{"compound": "a rearranged form of hydroxylated hexagonal La2O3(0001), with OH, after replacing 2.5 OH per nm² by Cl", "system": "1.20 nm² cell", "method": "HSE06//r2SCAN+rVV10", "remark": "a rebuilt layer, which a real surface needn't reach", "lowest empty level of the top half of the slab, measured from vacuum [eV]": -1.15}
{"compound": "HF-treated Al2O3(0001) (alpha phase, bare before treatment, 7.3 molecules adsorbed per nm²)", "system": "1.37 nm² supercell", "method": "HSE06//r2SCAN+rVV10", "remark": "a rebuilt layer, which a real surface needn't reach", "lowest empty level of the top half of the slab, measured from vacuum [eV]": -1.31}